DFT results

DFT-r2SCAN gives orthorhombic WCa₃N₃ (space group Cmcm, orthorhombic) a log moment slope with log volume of -0.31 and a hydrostatic bulk modulus of 85.4 GPa.
DFT-r2SCAN predicts that rhombohedral ZnRhCo₂Sc₄ (space group R3̄m, rhombohedral) has a log moment slope with log volume of 1.39 and a hydrostatic bulk modulus of 102 GPa.